r2SCAN predicts that BeB2O4 (Cc) has a density of 3.15 g/cm³, an energy above competing phases of 21 meV/atom and a cohesive energy of 6.62 eV/atom.
r²SCAN+rVV10 gives Sc2Br3 (C2/m, No. 12) a net magnetic moment of 0.00 μB per atom.